Computed values

Formula & System & Method & Remark & Result \\
\hline
a-Ga-Zn-O (cation ratio Ga:Zn = 1:5) & Zn atom (bonded to 4 O; 2.40 Å from the defect) at interstitial H (charge -1; as a hydroxyl; nearest metals Zn at 2.3 Å, Zn at 2.3 Å, Ga at 2.4 Å, Zn at 2.4 Å and Zn at 2.6 Å) & r²SCAN & such values missed their lab check; a learned potential made the glass; it may ionize in a larger cell; metals trap two of the electrons, and in HSE06 such forms are almost never as stable as charge +1 & ⁶⁷Zn NMR quadrupolar coupling parameter C_Q 15.4 MHz; asymmetry η$_Q$ of the quadrupole coupling tensor 0.71 \\
a-Ga-Zn-O (cation ratio Ga:Zn = 1:2) & Zn atom (bonded to 5 O; 3.84 Å from the defect) at an O vacancy (charge 0; the missing O was bonded to 1 Ga and 3 Zn; nearest metals Zn at 1.4 Å, Ga at 1.7 Å, Zn at 1.9 Å, Zn at 2.4 Å and Zn at 3.4 Å) & HSE06 on r2SCAN geometries & such values missed their lab check; a learned potential made the glass & ⁶⁷Zn NMR quadrupolar coupling parameter C_Q -24.3 MHz \\
amorphous phase of In-Ga-Zn-O with 5:1:3 cation stoichiometry & Zn atom (bonded to 4 O; 2.35 Å from the defect) at interstitial H (charge +1; as a hydroxyl; nearest metals Zn at 2.3 Å, Zn at 2.4 Å, Zn at 2.6 Å, In at 2.8 Å and Zn at 3.0 Å) & HSE06 on r2SCAN geometries & such values missed their lab check; a learned potential made the glass; the sign means little, as η is near 1 & ⁶⁷Zn NMR quadrupolar coupling parameter C_Q -22.7 MHz \\
amorphous phase of In-Ga-Zn-O with 1:1:4 cation stoichiometry & Zn atom (bonded to 4 O; 2.94 Å from the defect) at interstitial H (charge -1; as a hydroxyl; nearest metals Zn at 2.3 Å, Zn at 2.7 Å, Zn at 2.7 Å, Ga at 2.8 Å and In at 2.8 Å) & LAK on r2SCAN geometries & such values missed their lab check; a learned potential made the glass; metals trap two of the electrons, and in HSE06 such forms are almost never as stable as charge +1; includes a lasting rearrangement of the glass & ⁶⁷Zn NMR quadrupolar coupling parameter C_Q -13.0 MHz \\
amorphous Ga-Zn oxide (Ga:Zn = 2:1) & Zn atom (bonded to 4 O; 3.30 Å from the defect) at an O vacancy with one H 3.4 Å away (charge +1; as H on metal; the missing O was bonded to 2 Ga and 1 Zn; the metals nearest to the vacant site are Ga at 1.7 Å, Ga at 2.0 Å, Zn at 2.1 Å, Ga at 3.3 Å and Zn at 3.4 Å) & LAK on r2SCAN geometries & such values missed their lab check; a learned potential made the glass & ⁶⁷Zn NMR quadrupolar coupling parameter C_Q 15.7 MHz \\
amorphous In-Zn oxide (In:Zn = 1:5) & Zn atom (bonded to 4 O at 1.92 to 2.44 Å), defect-free, quenched sample 3 & LAK on r2SCAN geometries & such values missed their lab check; a learned potential made the glass & ⁶⁷Zn NMR quadrupolar coupling parameter C_Q 43.0 MHz \\
a-In-Zn-O (cation ratio In:Zn = 1:3) & Zn atom (bonded to 4 O at 1.94 to 2.04 Å), sample 5, generated by quenching, no defect introduced & LAK on r2SCAN geometries & such values missed their lab check; a learned potential made the glass; the sign means little, as η is near 1 & ⁶⁷Zn NMR quadrupolar coupling parameter C_Q 13.3 MHz \\
amorphous In-Ga-Zn oxide (In:Ga:Zn = 1:3:2) & Zn atom (bonded to 4 O; 3.60 Å from the defect) at an O vacancy (charge 0; the missing O was bonded to 2 Ga and 2 Zn; nearest metals Zn at 1.5 Å, Ga at 1.5 Å, Zn at 2.3 Å, Ga at 2.3 Å and Ga at 3.5 Å) & r²SCAN & such values missed their lab check; a learned potential made the glass; the sign means little, as η is near 1 & ⁶⁷Zn NMR quadrupolar coupling parameter C_Q 18.3 MHz; asymmetry η$_Q$ of the quadrupole coupling tensor 0.99 \\
amorphous In-Ga-Zn oxide (In:Ga:Zn = 3:2:1) & Zn atom (bonded to 4 O and 1 H; to 4 O without the defect; 1.96 Å from the defect) at an O vacancy holding one H (charge +1; as H on metal; the missing O was bonded to 2 In, 1 Ga and 1 Zn; nearest metals Ga at 1.9 Å, Zn at 2.1 Å, In at 2.3 Å, In at 2.7 Å and In at 3.2 Å) & HSE06 on r2SCAN geometries & such values missed their lab check; a learned potential made the glass & ⁶⁷Zn NMR quadrupolar coupling parameter C_Q 20.9 MHz \\
a-Ga-Zn-O (cation ratio Ga:Zn = 1:1) & Zn atom (neighbours O at 1.91, 2.00 and 2.12 Å; H at 1.58 Å; nearest metal Zn at 2.92 Å; 1.58 Å from the defect) at an O vacancy with one H 2.2 Å away (charge -1; as H on metal; the missing O was bonded to 1 Ga and 3 Zn; the metals nearest to the vacant site are Zn at 1.5 Å, Zn at 1.9 Å, Zn at 2.1 Å, Ga at 2.3 Å and Ga at 3.4 Å) & r²SCAN & such values missed their lab check; a learned potential made the glass; the structure isn't a minimum in HSE06; metals trap two of the electrons & ⁶⁷Zn NMR quadrupolar coupling parameter C_Q 27.2 MHz; asymmetry η$_Q$ of the quadrupole coupling tensor 0.76 \\
amorphous In-Ga-Zn oxide (In:Ga:Zn = 1:2:1) & Zn atom (with a share of the trapped electrons; neighbours O at 1.97, 2.11 and 2.15 Å; nearest metal Ga at 2.58 Å; 1.71 Å from the defect) at an O vacancy holding one H (charge -1; as H on metal; the missing O was bonded to 1 In, 1 Ga and 1 Zn; nearest metals Ga at 1.6 Å, Zn at 1.7 Å, In at 2.5 Å, Zn at 3.2 Å and Ga at 3.2 Å) & LAK on r2SCAN geometries & such values missed their lab check; a learned potential made the glass; metals trap two of the electrons, and in HSE06 such forms are almost never as stable as charge +1 & ⁶⁷Zn NMR quadrupolar coupling parameter C_Q 18.1 MHz; asymmetry η$_Q$ of the quadrupole coupling tensor 0.46 \\
amorphous In-Zn oxide (In:Zn = 2:1) & Zn atom (bonded to 4 O; 3.51 Å from the defect) at an O vacancy holding one H (charge -1; as H on metal; the missing O was bonded to 2 In and 2 Zn; nearest metals Zn at 1.8 Å, In at 1.8 Å, Zn at 2.3 Å, In at 2.3 Å and Zn at 3.3 Å) & HSE06 on r2SCAN geometries & such values missed their lab check; a learned potential made the glass; the structure isn't a minimum in HSE06; it may ionize in a larger cell; metals trap two of the electrons, and in HSE06 such forms are almost never as stable as charge +1 & ⁶⁷Zn NMR quadrupolar coupling parameter C_Q 38.8 MHz \\
a-In-Zn-O (cation ratio In:Zn = 1:1) & Zn atom (bonded to 4 O; 3.90 Å from the defect) at an O vacancy holding two H (charge 0; as two H on metals; the missing O was bonded to 3 In; nearest metals In at 1.9 Å, In at 2.3 Å, In at 2.4 Å, Zn at 3.2 Å and Zn at 3.3 Å) & r²SCAN & such values missed their lab check; a learned potential made the glass; includes a lasting rearrangement of the glass & ⁶⁷Zn NMR quadrupolar coupling parameter C_Q 35.4 MHz; asymmetry η$_Q$ of the quadrupole coupling tensor 0.16 \\
amorphous InGaZnO$_4$ generated with a cooling rate of 3 K/ps & Zn atom (with a share of the trapped electrons; neighbours O at 2.01, 2.07 and 2.07 Å; nearest metal Ga at 2.40 Å; 1.41 Å from the defect) at an O vacancy with one H 3.6 Å away (charge -1; as H on metal; the missing O was bonded to 2 In and 1 Zn; the metals nearest to the vacant site are Zn at 1.4 Å, Ga at 1.5 Å, In at 2.4 Å, Zn at 2.9 Å and Zn at 3.5 Å) & LAK on r2SCAN geometries & such values missed their lab check; a learned potential made the glass; metals trap two of the electrons, and in HSE06 such forms are almost never as stable as charge +1 & ⁶⁷Zn NMR quadrupolar coupling parameter C_Q -25.3 MHz; asymmetry η$_Q$ of the quadrupole coupling tensor 0.51 \\